Computed values

With r2SCAN+rVV10, we obtain for YBi5 (space group Cmmm) a real part of the dielectric constant at a wavelength of 633 nm of -19 and an imaginary permittivity ε″ at 633 nm of 26.
With DFT-r2SCAN, we obtain for La2Pt2Cu (space group C2/m) a width of the hyperbolic frequency range of 0.00 eV and an average interband contribution to Im(ε) in the 800–2500 nm range of 36.
With r2SCAN+rVV10, we obtain for Cu2GeTe3 (space group Cc) an EFG tensor eigenvalue V_zz for Ge of -4.93 ×10²¹ V/m², an electric field gradient asymmetry η at the germanium nucleus of 0.86, a size of the Ge NMR quadrupolar coupling C_Q of 23.4 MHz and a highest ν_NQR(Ge) of 3.65 MHz.
Calculations on YIrCu (space group Imma) with DFT-r2SCAN yield an interband contribution to ε_2 at 3 eV of 14 and an interband contribution to ε_2 at 5 eV of 7.3.
With r2SCAN+U, we obtain for Ni2Rh3O8 (space group C2/m) a 3d-projected local density of states at the Fermi level per eV per nickel atom of 0.18, a 4d-projected local density of states at the Fermi level per eV per rhodium atom of 0.83 and a 2p-projected local density of states at the Fermi level per eV per oxygen atom of 0.28.
With DFT-r2SCAN, we obtain for YFe3Si2 (space group P6/mmm) a magnetization M of 0.00 μB per atom.
With DFT-r2SCAN, we obtain for Hf6CoSi2 (space group P-62m) a D(E_F) of 0.84 per eV per atom.
With r2SCAN+rVV10, we obtain for CsAg4Cl7 (space group Immm) a μ_0M of 0.031 T and a spin polarisation at the Fermi level of -17 %.
With DFT-HSE06, we obtain for Rb2KTlCl4 (space group P2/m) a calculated minimum direct band gap of 5.10 eV, a calculated band gap including spin-orbit coupling of 4.79 eV and a calculated minimum direct band gap with spin-orbit coupling of 4.86 eV.
Calculations on GaZr4S8 (space group R-3m) with r2SCAN+rVV10 yield a lightness (L*) of 62, a CIELAB red-green coordinate a* of 0.00, a colour coordinate b* of -13 and a CIELAB chroma C* of 13.
With DFT-r2SCAN, we obtain for Y2PtAu (space group Pmc2_1) an interband contribution to ε_2 at 3 eV of 11 and an interband contribution to ε_2 at 5 eV of 7.2.
With DFT-HSE06, we obtain for Li5Ni4FeO10 (space group C2/m) a max. abs. magnetic moment per Fe atom (within atomic spheres) of 4.01 Bohr magnetons, a max. abs. magnetic moment per Ni atom (within atomic spheres) of 0.87 Bohr magnetons and a max. abs. magnetic moment per O atom (within atomic spheres) of 0.34 Bohr magnetons.